ωB97X-D3(BJ) run on gaseous Cr(CO)5(NH3), name: amminepentacarbonylchromium finished: ∠(C–Cr–N)_max = 179 °